Simulation summary

Ba2CoZnO2S2 [P3m1], (0001) plane strained biaxially by +3.6% by v2-sregTM -> total magnetic moment per atom 0.37 μ_B/atom
VFeIrNi [Pmmm], (001) plane strained biaxially by +0.5% by optB86b-vdW (remark: doubtful) -> total magnetic moment per atom 0.39 μ_B/atom
CoAg2Cu2 [I4/mmm], (001) plane strained biaxially by +1% by HSE -> total magnetic moment per atom 0.35 μ_B/atom
Sc2MnCo3 [P-3m1], same cell size and shape as Sc2MnRh3 by rVV10+SOC -> total magnetic moment per atom 0.80 μ_B/atom
CoCrS2Br2, isolated sheet by HSE -> total magnetic moment per atom 0.50 μ_B/atom
IrCo6Ag5 [Cmmm] by HSE12 -> total magnetic moment per atom 1.13 μ_B/atom
Ti2Mn4Al3 [P-3m1] by MN15-L (remark: doubtful) -> total magnetic moment per atom 0.96 μ_B/atom
KNp2Se6 [Immm] by PBEsol+SOC -> total magnetic moment per atom 0.60 μ_B/atom